Computed values

compound, symmetry, case, functional, remark, frequency of the lowest Γ-point optical mode (negative values denote imaginary frequencies) [cm-1]
monoclinic PbSiS₂Se₂, C2, -, LDA, doubtful: it relaxed to a cell whose proportions differ from the given one's by over 8%, 34.28
rhombohedral Rb₂KAu₃As₂, R3̄m, at 2 GPa, PBEsol, -, 42.51
In2Ga6Se7S, P3m1, "+1% biaxial strain in the (0001) plane, other dimensions held", rVV10, -, 10.98
tetragonal ScTiPt₄Al₂, P4/mmm, on the lattice of ScTiNi4Al2, HSE06, -, 32.81